Calculated properties

DFT-r2SCAN gives ScMg2Al (Pmmm, #47) a ΔH_f of -0.20 eV per atom.

r2SCAN+U+rVV10 with the gap of HSE06, with independent particles predicts that V3Si2O8 (Cmce) has a film extinction coefficient at 365 nm of 0.05 and a n (film, λ = 365 nm) of 1.77.

Boltzmann equation in r2SCAN predicts that Mg2SnSiAs4 (I-4, #82) has a Wigner coherence term as a fraction of the total lattice thermal conductivity at 300 K (r2SCAN, Boltzmann transport) of 0.38 %, a r2SCAN anisotropy ratio (max/min) of the lattice thermal conductivity κ_L at 300 K of 1, a lowest directional κ_L at 300 K (r2SCAN) of 14.44 W/m-K, a mean fractional phonon linewidth ⟨Γ/ω⟩ at T = 300 K from r²SCAN of 0.6 % and a mean κ_lat at T = 300 K obtained by solving the phonon Boltzmann equation with r2SCAN force constants of 14.46 W/m-K.

r2SCAN+rVV10 predicts that Cs2NaAsBr6 (Fm-3m, #225) has a ρ_calc of 4.22 g/cm³, a decomposition energy ΔE_d (compound minus competing phases) of 25 meV per atom and a crystal binding energy relative to isolated atoms of 2.87 eV per atom.